Simulation summary

Task: estimate the r2SCAN meta-GGA result for lithium hexahydroxostannate (P2<sub>1</sub>/c).
Answer: α<sub>e</sub> 2.03, stabilisation energy of the electron polaron 155 meV, electron-polaron mass m<sub>pol</sub> 0.74 m₀, Fröhlich coupling constant α for holes 7.34 and mean longitudinal optical phonon energy 74 meV

Task: estimate the r2SCAN meta-GGA result for VSbO<sub>5</sub> (C2/c).
Answer: calculated SOC-corrected minimum direct gap 2.36 eV